compound, space group, case, method, remark, defect formation energy [eV]
ScMnFe₂C, "P4/mmm, No. 123", "point defect Sc_{Mn}×, 40-atom supercell, elemental reference states", SevenNet-l3i5 (machine-learned potential), -, 0.4
stillwellite-type BaBAsO₅, -, "point defect Bᵢ×, 24-atom supercell, elemental reference states", optB88-vdW, doubtful: it includes the strain energy of another functional's geometry, -0.8
ScPd14Zn, P4/mmm, "neutral Pd vacancy (site 4 of 5), 32-atom cell, from the pure elements", DFT (r2SCAN), -, 1.2
Mg₃AgIn, "Pm3̄m, No. 221", "point defect V_{Mg}× (14-fold site), 30-atom supercell, elemental reference states", PET-OMAD-S (machine-learned potential), -, 0.2
In2Ga2P3As, R3m, "neutral Ga-on-In antisite (site 2 of 4), 48-atom cell, from the pure elements", hybrid DFT (HSE06), doubtful: it includes the strain energy of another functional's geometry, -0.5
YMnCo4, F-43m, "neutral Y vacancy, 24-atom cell, from the pure elements", hybrid DFT (HSE06), doubtful: it includes the strain energy of another functional's geometry, 2.0
Hf₂Ti₃Nb₃C₄, "P3m1, No. 156", "point defect V_{Ti}× (site 1 of 3), 48-atom supercell, elemental reference states", r2SCAN+SOC, doubtful: it includes the strain energy of another functional's geometry, 4.6
Ca3Au4Ge2, C2/m, "neutral Ge vacancy, 36-atom cell, from the pure elements", r2SCAN+SOC, doubtful: it includes the strain energy of another functional's geometry, 1.2
H₂Ti₆O₁₃, "C2/m, No. 12", "point defect V_{Ti}× (site 3 of 3), 42-atom supercell, elemental reference states", SevenNet-l3i5 (machine-learned potential), -, 12.0
SrAg₅Se₄, "Immm, No. 71", "point defect V_{Se}× (4-fold site), 30-atom supercell, elemental reference states", hybrid DFT (HSE06), doubtful: it includes the strain energy of another functional's geometry, 0.6
Y₃Pd₂Zn, "P3̄m1, No. 164", "point defect V_{Y}× (next to 7 Pd, 6 Y and 1 Zn), 36-atom supercell, elemental reference states", r2SCAN+SOC, -, 1.1
La₂Se₃, "P2₁/m, No. 11", "point defect Laᵢ×, supercell of 30 atoms, under selenium-rich conditions", r2SCAN+D3(BJ), -, 5.0
Pb3SnS4, P-1, "neutral S-on-Sn antisite, 32-atom cell, from the pure elements", DFT (PBEsol), doubtful, 1.8
Y2ScInN4, Pmm2, "neutral Y vacancy (site 2 of 2), 32-atom cell, from the pure elements", DFT (PBEsol), doubtful, 8.7
YScRhNi, F-43m, "neutral Sc-on-Rh antisite, 32-atom cell, from the pure elements", PBEsol+SOC, -, 2.7
Sc₂WBiO₈, "Cmmm, No. 65", "point defect Bi_{Sc}×, 24-atom supercell, elemental reference states", DFT (PBEsol), -, 6.7
Rb₂OsO₂F₄, "C2/m, No. 12", "point defect V_{F}×, 36-atom supercell, elemental reference states", SevenNet-0 (machine-learned potential), -, 2.9
Ta₂CrFe₃, "R3̄m, No. 166", "point defect V_{Cr}×, 24-atom supercell, elemental reference states", DFT (r2SCAN), -, 2.2
WMo3S3Se5, P1, "neutral Se-on-S antisite (site 3 of 3), 24-atom cell, from the pure elements", r2SCAN+D3(BJ), -, 0.5
Ca4Bi2O, I4/mmm, "neutral Ca vacancy (10-fold site), 35-atom cell, from the pure elements", r2SCAN+D3(BJ)-ATM, -, 4.0
ordered Sn₀.₂₅Ge₀.₇₅Te, "Pm, No. 6", "point defect Te_{Ge}× (site 2 of 3), 32-atom supercell, elemental reference states", r2SCAN+SOC, doubtful: it includes the strain energy of another functional's geometry, 1.0
Cd₂GeSe₄, "I4̄2m, No. 121", "point defect V_{Se}×, 35-atom supercell, elemental reference states", r2SCAN+SOC, doubtful: it includes the strain energy of another functional's geometry, 2.0
KCu₂BiCl₆, "P1̄, No. 2", "point defect V_{Cl}×, 30-atom supercell, elemental reference states", DFT (PBEsol), -, 2.6
CaNi₂Ga₂, "I4/mmm, No. 139", "point defect V_{Ca}×, 25-atom supercell, elemental reference states", hybrid DFT (HSE06), doubtful: it includes the strain energy of another functional's geometry, 3.3